Simulation summary

PBEsol+D3(BJ) run on C7H8Te [P2_1] finished: hole eff. mass (directional harmonic avg.) = 2.305 m_e
vdW-DF run on AlMg2NaSe4 [I-42m] finished: effective mass of electrons = 0.22 m_e
HSE06 run on V3Nb7 [C2/m] finished: calculated energy band gap = 0.00 eV
PET-OMAD-S (machine-learned potential) run on Mo4Se3 [R-3m] finished: enthalpy of formation = 0.05 eV/atom